Calculations on BaCuGa in P-6m2 (on the lattice of BaPdGa) with HSE06 yield a D(E) averaged from about 0.2 eV below to about 0.2 eV above EF of 0.787 states/eV per atom and an average electron speed at the Fermi level of 4.388 10⁵ m/s.

Calculations on V3Cu in No. 65 (at p = 20 GPa) with LDA yield a D(E) averaged from about 0.2 eV below to about 0.2 eV above EF of 0.796 states/eV per atom and an average electron speed at the Fermi level of 3.690 10⁵ m/s.

With PBEsol, we obtain for Ba2LaAu in P4/mmm a D(E) averaged from about 0.2 eV below to about 0.2 eV above EF of 1.409 states/eV per atom, an average electron speed at the Fermi level of 3.035 10⁵ m/s, a Hill-averaged shear modulus GH of 11.80 GPa, a Young's modulus (Voigt–Reuss–Hill average) of 29.99 GPa, a C11 of 41.59 GPa and a C12 of 15.19 GPa.

With PBEsol, we obtain for Ga2N in No. 186 a D(E) averaged from about 0.2 eV below to about 0.2 eV above EF of 0.153 states/eV per atom.

Calculations on Ba2Rh2Zn in No. 166 ((0001)-plane biaxial strain: -0.8%) with r2SCAN yield a D(E) averaged from about 0.2 eV below to about 0.2 eV above EF of 0.623 states/eV per atom and a mean in-plane stress (negative in compression) of -1.115 GPa.

With HSE06, we obtain for GeSi6C in No. 156 ((0001)-plane biaxial strain: +0.5%) a D(E) averaged from about 0.2 eV below to about 0.2 eV above EF of 0.028 states/eV per atom, an E(ε) − E(0) of 0.652 meV atom⁻¹ and a mean in-plane stress (negative in compression) of 1.161 GPa.

Calculations on HfZr2RuN4 in No. 187 with PBEsol yield a D(E) averaged from about 0.2 eV below to about 0.2 eV above EF of 0.515 states/eV per atom.

With r2SCAN+rVV10, we obtain for Ag2NiCu in No. 123 a D(E) averaged from about 0.2 eV below to about 0.2 eV above EF of 0.514 states/eV per atom and an average electron speed at the Fermi level of 5.672 10⁵ m/s.

Calculations on PtZnGa in No. 189 with LDA yield a D(E) averaged from about 0.2 eV below to about 0.2 eV above EF of 0.243 states/eV per atom.

With LDA, we obtain for Zr2CoSi2 in No. 12 (under uniaxial strain of +0.8% in the [010] direction) a D(E) averaged from about 0.2 eV below to about 0.2 eV above EF of 0.724 states/eV per atom.

Calculations on Cu2GeS3 (copper germanium sulfide) in No. 44 (under uniaxial strain of -0.75% in the [010] direction) with PBEsol yield a D(E) averaged from about 0.2 eV below to about 0.2 eV above EF of 0.099 states/eV per atom, an E(ε) − E(0) of 0.354 meV atom⁻¹ and a stress along the uniaxial loading direction (positive for tension) of -0.826 GPa.

With HSE03, we obtain for LaCuGa2 in No. 166 a D(E) averaged from about 0.2 eV below to about 0.2 eV above EF of 0.408 states/eV per atom and an average electron speed at the Fermi level of 6.254 10⁵ m/s.

Calculations on VSn2S3Se3 in No. 146 with OFR2 yield a D(E) averaged from about 0.2 eV below to about 0.2 eV above EF of 0.289 states/eV per atom.

Calculations on CaRhNiSi2 in No. 119 with PBEsol yield a D(E) averaged from about 0.2 eV below to about 0.2 eV above EF of 0.560 states/eV per atom.

Calculations on Ca2RhPt3 in No. 166 ([1-100]–[0001] shear strain: +2.25%) with WC yield a D(E) averaged from about 0.2 eV below to about 0.2 eV above EF of 0.422 states/eV per atom.

With LDA, we obtain for Rh2ZnGe in No. 123 a D(E) averaged from about 0.2 eV below to about 0.2 eV above EF of 0.363 states/eV per atom and an average electron speed at the Fermi level of 4.586 10⁵ m/s.

With PBEsol, we obtain for MnGa2 in P4/mmm a D(E) averaged from about 0.2 eV below to about 0.2 eV above EF of 0.469 states/eV per atom, an average electron speed at the Fermi level of 3.891 10⁵ m/s, a spin polarization P close to the Fermi level of -5.08 % and a largest atomic spin magnetic moment of 1.430 μB.

Calculations on Au2ZrAl in No. 123 with HISS (remark: doubtful) yield a D(E) averaged from about 0.2 eV below to about 0.2 eV above EF of 0.526 states/eV per atom and an average electron speed at the Fermi level of 6.558 10⁵ m/s.

Calculations on TiTa3C2 in No. 156 with LDA yield a D(E) averaged from about 0.2 eV below to about 0.2 eV above EF of 0.598 states/eV per atom.

With PBEsol, we obtain for Cu2HgPbS4 in I-42m (-1% biaxial strain in the (001) plane) a D(E) averaged from about 0.2 eV below to about 0.2 eV above EF of 0.301 states/eV per atom, an E(ε) − E(0) of 0.819 meV atom⁻¹ and a mean in-plane stress (negative in compression) of -0.602 GPa.

Calculations on FeNbF6 in No. 225 ((001)-plane biaxial strain: -1%) with MVS yield a D(E) averaged from about 0.2 eV below to about 0.2 eV above EF of 0.588 states/eV per atom, a spin polarization P close to the Fermi level of -100 % and a largest atomic spin magnetic moment of 3.807 μB.

Calculations on Ba2AlSi in Amm2 with PBEsol+D3(BJ) yield a D(E) averaged from about 0.2 eV below to about 0.2 eV above EF of 0.846 states/eV per atom and an average electron speed at the Fermi level of 2.225 10⁵ m/s.

With r2SCAN+D3(BJ)-ATM, we obtain for HfIrCu in No. 63 a D(E) averaged from about 0.2 eV below to about 0.2 eV above EF of 0.558 states/eV per atom.

With LDA, we obtain for 1T-HfTe2 in P-3m1 (at 1.5 GPa) a D(E) averaged from about 0.2 eV below to about 0.2 eV above EF of 0.321 states/eV per atom and an average electron speed at the Fermi level of 5.942 10⁵ m/s.